the gas-phase ligand exchange MoO2Cl2 + SiH2I2 → MoO2ClI + SiH2ClI by ωB97X-D3(BJ) → molar activation entropy from infinitely separated reactants along the singlet reaction path at 1 bar and 298 K -179.6 J/(mol K), ΔZPVE from the separated reactants to the singlet TS 2.9 kJ/mol
gas-phase abstraction from MoF₅ by CH₃ to form MoF₄ and CH₃F by ωB97X-D3(BJ) → transition-state entropy relative to the separated reactants at 298 K and 1 bar for the triplet pathway -125.2 J/(mol K), zero-point energy contribution to the activation enthalpy relative to the separated reactants on the triplet pathway 9.4 kJ/mol
ligand redistribution PtCl₂(CO)₂(g) + SiH(CH₃)₃(g) → PtHCl(CO)₂(g) + SiCl(CH₃)₃(g) by ωB97X-D3(BJ) → molar activation entropy from infinitely separated reactants along the singlet reaction path at 1 bar and 298 K -163.0 J/(mol K), ΔZPVE from the separated reactants to the singlet TS 2.9 kJ/mol
gas-phase formation of Sn(SiH₃)(CH₃)₃ and CH₄ from Sn(CH₃)₄ and SiH₄ by silylation by ωB97X-D3(BJ) → molar activation entropy from infinitely separated reactants along the singlet reaction path at 1 bar and 298 K -119.0 J/(mol K), ΔZPVE from the separated reactants to the singlet TS -4.6 kJ/mol
gas-phase reaction Ru(C2H5)Cp(CO) + SiH3NHSiH3 → RuH(N(SiH3)2)(C2H5)Cp(CO), second reactant: a molecular model of an imide bridge; surface modeled: silicon nitride by ωB97X-D3(BJ) → molar activation entropy from infinitely separated reactants along the singlet reaction path at 1 bar and 298 K -203.9 J/(mol K), ΔZPVE from the separated reactants to the singlet TS 1.2 kJ/mol
gas-phase reaction MoCl5 + Si(OOH)(OSiH3)3 → Mo(OOSi(OSiH3)3)Cl4 + HCl, second reactant: a molecular model of a hydroperoxide; surface modeled: silica by ωB97X-D3(BJ) (remark: another of the model's groups binds in the highest saddle, which may lie too low) → ΔS‡(298 K, 1 bar) relative to separated reactants on the doublet surface -223.4 J/(mol K), ΔZPE‡ (doublet, relative to separated reactants) -8.3 kJ/mol
addition channel of the gas-phase WO₂Cl₂ + CH₃OH reaction leading to WO(CH₃O)(OH)Cl₂ by ωB97X-D3(BJ) → molar activation entropy from infinitely separated reactants along the singlet reaction path at 1 bar and 298 K -165.6 J/(mol K), ΔZPVE from the separated reactants to the singlet TS -5.8 kJ/mol
gas-phase abstraction from SiH₄ by atomic hydrogen to form SiH₃ and H₂ by ωB97X-D3(BJ) → ΔS‡(298 K, 1 bar) relative to separated reactants on the doublet surface -77.2 J/(mol K), ΔZPE‡ (doublet, relative to separated reactants) -3.2 kJ/mol
gas-phase reaction Si(CH3)3(OCH3) + cyclo[CH2SiH2CH2SiH2] → Si(CH3)3(CH2SiH2CH2SiH2OCH3), second reactant: a molecular model of a carbosilane ring of two Si; surface modeled: a low-k organosilicate by ωB97X-D3(BJ) → molar activation entropy from infinitely separated reactants along the singlet reaction path at 1 bar and 298 K -204.9 J/(mol K), ΔZPVE from the separated reactants to the singlet TS 10.6 kJ/mol
gas-phase protolysis Mo(CH2CHCH2)Cp(CO)2 + CH3OH → Mo(CH3O)Cp(CO)2 + CH3CHCH2 by ωB97X-D3(BJ) → molar activation entropy from infinitely separated reactants along the singlet reaction path at 1 bar and 298 K -165.2 J/(mol K), ΔZPVE from the separated reactants to the singlet TS -9.6 kJ/mol
the gas-phase abstraction Cu(acac)2 + H → Cu(CH3C(O)CHC(CH2)O)(acac) + H2, acac: acetylacetonate by ωB97X-D3(BJ) → transition-state entropy relative to the separated reactants at 298 K and 1 bar for the triplet pathway -85.9 J/(mol K), zero-point energy contribution to the activation enthalpy relative to the separated reactants on the triplet pathway -6.5 kJ/mol
insertion SiF₄(g) + SiH₂(g) → SiH₂FSiF₃(g) by ωB97X-D3(BJ) → molar activation entropy from infinitely separated reactants along the singlet reaction path at 1 bar and 298 K -136.3 J/(mol K), ΔZPVE from the separated reactants to the singlet TS 8.0 kJ/mol